DFT results

V_O near the a-HfO2/a-InGa3Zn2O8 interface, 4.1 Å deep in the a-InGa3Zn2O8 layer measured from interface 1, bonded to 1 Ga and 2 In
functional: HSE06
remark: one site in one model; shallow levels aren't counted; a nearby site is lower; a lower structure may be missing
lowest-formation-energy charge state across the whole amorphous InGa3Zn2O8 band gap: 2 e

V_O near the a-Al2O3/a-InGa3Zn2O8 interface, z = 2.0 Å into amorphous Al2O3, with z = 0 at interface 1
functional: HISS
remark: one site in one model; shallow levels aren't counted; includes a wider rearrangement of the stack; a lower structure may be missing
lowest-formation-energy charge state across the whole amorphous InGa3Zn2O8 band gap: 2 e